r2SCAN+rVV10 run on hydroxylated wurtzite ZnO(10-10), with 3.0 terminal OH, 3.0 bridging OH and 3.0 H2O per nm², etch step *Zn + *OH + HF(g) + HF(g) → *Zn-F + HF(g) + H2O(g) (HF turning OH into H2O, with a second HF as the proton's relay), 1.34 nm² cell finished: interatomic distance between the newly bonded Zn and F atoms in the product = 1.92 angstrom
r2SCAN+rVV10 run on free-standing (101) slab of tetragonal (P42/nmc) ZrO₂ with 5 cation layers, indexed on a 3.6 × 3.6 × 5.2 Å cell, with 4 × (O replaced by NH) on each face per 45 Å² cell (remark: not checked against measurements; sensitive to the arrangement of H) finished: average Bader charge per cation in cation layer 1 from the higher-E_vac surface = 2.56 e, average Bader charge per cation in cation layer 2 from the higher-E_vac surface = 2.64 e, average Bader charge per cation in cation layer 3 from the higher-E_vac surface = 2.68 e, average Bader charge per cation in cation layer 4 from the higher-E_vac surface = 2.64 e, average Bader charge per cation in cation layer 5 from the higher-E_vac surface = 2.56 e
transition-state theory on r2SCAN+rVV10 run on fluorinated (111)-oriented slab of bixbyite In₂O₃ with 3.4 × 10¹⁴ fluorine atoms per cm², ligand transfer F* + GaCl3 → Cl* + GaFCl2, which hands Cl to a top In atom (originally bonded to 3 O and 3 F), 1.78 nm² cell (remark: this method missed its lab check on barriers; a higher saddle may lie on the way; the products lie above the transition state; the reagent may bind far more strongly at the surface's O) finished: log10 of the first-order rate constant in s⁻¹ for reaction of the adsorbed reactant at 150 °C = -3.4, log10 of the first-order rate constant in s⁻¹ for reaction of the adsorbed reactant at 250 °C = -0.4, log10 of the first-order rate constant in s⁻¹ for reaction of the adsorbed reactant at 350 °C = 1.5
LAK on r2SCAN geometries run on a-In–Ga–Zn–O with cation ratio In:Ga:Zn = 5:1:6, Zn atom (bonded to 3 O; to 4 O without the defect; 3.12 Å from the defect) at interstitial H (charge -1; as a hydroxyl; nearest metals Zn at 2.5 Å, Zn at 2.6 Å, Ga at 2.7 Å, In at 2.7 Å and In at 2.8 Å) (remark: such values missed their lab check; a learned potential made the glass; it may ionize in a larger cell; metals trap two of the electrons, and in HSE06 such forms are almost never as stable as charge +1; includes a lasting rearrangement of the glass) finished: electric quadrupole interaction constant C_Q(⁶⁷Zn) = 28.9 MHz